DFT-r2SCAN predicts that the (201̄) surface plane of monoclinic Al₂Mo₃Si₄ [C2] has a workfunction of 4.50 eV. DFT-r2SCAN predicts that the (112) surface plane of orthorhombic CuScSi [Pnma] has a workfunction of 4.09 eV. DFT-r2SCAN predicts that the (0001) surface of Pr4N3 [R-3m] has a workfunction of 3.55 eV. DFT-r2SCAN predicts that the (105) surface plane of orthorhombic N₃ScZr₂ [Immm] has a workfunction of 2.01 eV. DFT-r2SCAN predicts that the (312) surface plane of tetragonal SiTa₂ [I4/mcm] has a workfunction of 4.19 eV. DFT-r2SCAN gives the (121) surface plane of orthorhombic B₂Fe₅Y [Immm] a workfunction of 4.05 eV. r2SCAN+rVV10 predicts that the (001) surface of Ba3Zn2Sb4 [C2/m] has a workfunction of 3.38 eV. DFT-r2SCAN predicts that the (311) surface plane of cubic Hf₂IrMn [Fm3̄m] (no spin) has a workfunction of 3.73 eV. DFT-r2SCAN gives the (112) surface of KPtIn6 [P4/mmm] a workfunction of 3.76 eV. DFT-r2SCAN gives the (221) surface plane of orthorhombic CoLaNi₄ [Cmmm] a workfunction of 3.66 eV. DFT-r2SCAN predicts that the (210) surface plane of D03 Fe₃Ga [Fm3̄m] has a workfunction of 4.36 eV. DFT-r2SCAN gives the (001) surface plane of tetragonal Dy₂Hg₃ [I4/mmm] a workfunction of 4.35 eV. DFT-r2SCAN gives the (0001) surface of Sc3P2Te [P63/mmc] a workfunction of 4.77 eV. DFT-r2SCAN predicts that the (411) surface plane of tetragonal MgPt₈ [I4/mmm] has a workfunction of 5.26 eV. DFT-r2SCAN gives the (011̄5) surface plane of rhombohedral N₄YZr₃ [R3̄m] a workfunction of 2.37 eV. r2SCAN+rVV10 predicts that the (331) surface of Ta3Nb [Fm-3m] has a workfunction of 4.38 eV.